Formula	Symmetry	System	Theory	Remark	Result
IrNi3Ge2Si2	Pm	+2.4% uniaxial strain along [001], other dimensions held	PET-OMat-S (machine-learned potential)	-	E_strained − E_unstrained 4.814 meV/atom; σ_uniaxial (tensile > 0) 4.567 GPa
ordered In₀.₅Ga₀.₅Sb	#123	uniaxial strain ε = +3% along [110]	DFT (r2SCAN)	doubtful: the k-mesh, or the interpolation on it, may be too coarse	E_strained − E_unstrained 7.089 meV/atom; σ_uniaxial (tensile > 0) 2.517 GPa
La₂Fe₁₇	#166	+2% (0001) biaxial strain, out-of-plane dimension fixed	MACE-MPA-0 (machine-learned potential)	-	E_strained − E_unstrained 9.676 meV/atom; average of the two in-plane principal stresses (tension taken as positive) 5.290 GPa
Hf3PbO	Cmcm	-1% biaxial strain in the (010) plane	PET-OMAD-S (machine-learned potential)	-	E_strained − E_unstrained 2.570 meV/atom; average of the two in-plane principal stresses (tension taken as positive) -2.328 GPa
ordered In₀.₆Al₀.₄Sb₀.₆As₀.₄	#8	+2% (001) biaxial strain, out-of-plane dimension fixed	DFT (r2SCAN)	-	E_strained − E_unstrained 8.913 meV/atom; average of the two in-plane principal stresses (tension taken as positive) 2.300 GPa
Sc₂FeGa₄Sn₂	#139	+1.5% (001) biaxial strain, out-of-plane dimension fixed	DFT (PBEsol)	-	E_strained − E_unstrained 4.919 meV/atom; average of the two in-plane principal stresses (tension taken as positive) 2.867 GPa
A15 Zr3Au	Pm-3n	-1% biaxial strain in the (110) plane	PET-OMat-S (machine-learned potential)	-	E_strained − E_unstrained 2.535 meV/atom; average of the two in-plane principal stresses (tension taken as positive) -1.931 GPa
Al6C3N2	R-3m	+1% uniaxial strain along [1-100]	MACE-MPA-0 (machine-learned potential)	-	E_strained − E_unstrained 0.944 meV/atom; σ_uniaxial (tensile > 0) 2.614 GPa
U₃O₈	#65	+1.5% (010) biaxial strain	CHGNet 0.3.0 (machine-learned potential)	-	E_strained − E_unstrained 5.534 meV/atom; average of the two in-plane principal stresses (tension taken as positive) 3.900 GPa
tetragonal YC₂	#139	strained +3.6% in shear between [100] and [001]	PET-MAD-S 1.6 (machine-learned potential)	-	E_strained − E_unstrained 0.632 meV/atom; shearing stress (τ) 0.454 GPa
ordered GaTe₀.₁₂₅Se₀.₅S₀.₃₇₅	#156	-1.6% (0001) biaxial strain	PET-OMAD-S+D3(BJ) (machine-learned potential)	-	E_strained − E_unstrained 4.498 meV/atom; average of the two in-plane principal stresses (tension taken as positive) -2.084 GPa
Ru₅Rh	#12	-1.2% (001) biaxial strain	DFT (r2SCAN)	doubtful	E_strained − E_unstrained 7.904 meV/atom
C8H8N18O8	P-1	+1% biaxial strain in the (001) plane	SevenNet-0+D3(BJ) (machine-learned potential)	doubtful: it relaxed to a cell whose proportions differ from the given one's by over 8%	E_strained − E_unstrained 0.182 meV/atom; average of the two in-plane principal stresses (tension taken as positive) 0.224 GPa
6H-ZnS	#186	-2% (101̄0) biaxial strain	vdW-DF	-	E_strained − E_unstrained 5.724 meV/atom; average of the two in-plane principal stresses (tension taken as positive) -2.221 GPa
Si5C2Ge3	R3m	+2.25% shear strain between [11-20] and [1-100]	MACE-MPA-0 (machine-learned potential)	-	E_strained − E_unstrained 0.624 meV/atom; shearing stress (τ) 0.532 GPa
FeCoSi	Pnma	+2.4% biaxial strain in the (010) plane	MACE-MPA-0 (machine-learned potential)	-	E_strained − E_unstrained 10.85 meV/atom; average of the two in-plane principal stresses (tension taken as positive) 6.084 GPa